Computed values

Q: What does HISS give for SnPbSTe (010) [No. 8] (4.3 Å slab) (remark: doubtful: it includes the strain energy of another functional's geometry)?
A: The surface energy is 0.14 J m-2.

Task: estimate the DFT-PBEsol result for the (110) surface of Ti6N5 [C2/m] (4.3 Å film).
Answer: surface energy 2.76 J m-2

Q: What does PET-MAD-S 1.6 (machine-learned potential) give for the point defect Vac_Ir (q = 0) in D019 Ir3W (24-atom simulation cell, Ir-rich chemical potentials)?
A: The energy of formation is 2.64 eV.

Task: estimate the DFT-HSE06 result for Sn3Pd2RuMg3 [No. 189] (remark: doubtful: it includes the strain energy of another functional's geometry).
Answer: formation enthalpy -0.53 eV/atom

Task: estimate the DFT-PBEsol result for the point defect Vac_Sb (q = 0) (site 3 of 5) in AlIn5AsSb5 [No. 8] (36-atom simulation cell).
Answer: calculated HOMO-LUMO gap 0.000 eV

Q: What does DFT-r2SCAN give for the (110) surface of WCo5Al4 [P4/mmm] (5.9 Å film)?
A: The surface energy is 2.67 J m-2.

Q: What does r2SCAN+SOC give for a neutral Ga vacancy (next to 1 Ga and 3 S) in a sheet of Ga2TeS (48-atom cell, from the pure elements) (remark: doubtful: it includes the strain energy of another functional's geometry)?
A: The energy of formation is 2.75 eV.

Task: estimate the r2SCAN+SOC result for the point defect In_Sn in ordered Sn0.25Ge0.75 [No. 122] (1 in every 8 substituted) (remark: doubtful: it includes the strain energy of another functional's geometry).
Answer: ΔE_sub 0.25 eV

Q: What does DFT-HSE06 give for Ni5Cu3In4 [P3m1]?
A: The DOS within ~0.4 eV of EF is 0.360 states/eV per atom.

Task: estimate the r2SCAN+SOC result for PtTaSi [No. 62].
Answer: calculated energy gap 0.00 eV

Task: estimate the DFT-PBEsol result for the point defect Vac_La (q = 0) (6-fold site) in La2CN3Cl [No. 65] (28-atom simulation cell).
Answer: calculated HOMO-LUMO gap 0.407 eV

Task: estimate the HSE12 result for the (010) surface of BaTeI [Immm] (16.2 Å film).
Answer: calculated smallest direct gap 2.175 eV

Task: estimate the DFT (LDA) result for the point defect Sn_Bi (site 1 of 3) in ordered Hf0.25Zr0.75Bi [No. 59] (1 in every 16 substituted) (remark: doubtful: it includes the strain energy of another functional's geometry).
Answer: ΔE_sub -0.16 eV

Q: What does HSEsol+SOC give for Sn4Cu (100) [No. 125] (12.6 Å slab)?
A: The calculated energy gap is 0.00 eV.

Task: estimate the DFT-r2SCAN result for ScTi3Co2Ni6 [Cm] (remark: doubtful: a missing or small moment may come from starting with too little spin, or none).
Answer: DOS within ~0.4 eV of EF 1.042 states/eV per atom

Task: estimate the DFT-PBEsol result for a (100)-oriented film of Ga2Ta4C (ca. 7 Å thick, in the ordered crystal's own setting, outermost Ta sites occupied by Nb).
Answer: work function 4.28 eV

Task: estimate the DFT-PBEsol result for Cd2BeSeTe2 [No. 44].
Answer: formation enthalpy -0.38 eV/atom

Task: estimate the DFT-r2SCAN result for ordered Hf0.25Zr0.75O2 [No. 89].
Answer: electron effective mass 0.97 mₑ

Task: estimate the r2SCAN-L result for the point defect Vac_Ga (q = 0) in Al6Ga2Ru [No. 157] (27-atom simulation cell, with respect to the elemental phases) (remark: doubtful: it includes the strain energy of another functional's geometry).
Answer: energy of formation 1.12 eV

Q: What does DFT (LDA) give for the (11-20) surface of NaYSSe [R3m] (6.0 Å film)?
A: The electron affinity (EA) is 3.13 eV.

Q: What does TASK give for MoTa3S7Se [No. 160]?
A: The DOS within ~0.4 eV of EF is 0.462 states/eV per atom.

Q: What does DFT (LDA) give for an atomically thin sheet of VTeSe4 [No. 12] (N = 4 layers)?
A: The work function is 5.59 eV.

Q: What does PET-OMat-S (machine-learned potential) give for the point defect Se_B in FeW2B2 [No. 127] (1 in every 12 substituted)?
A: The ΔE_sub is 4.67 eV.

Q: What does MACE-MPA-0 (machine-learned potential) give for HgZn2MgSeTe3 [No. 6]?
A: The formation enthalpy is -0.57 eV/atom.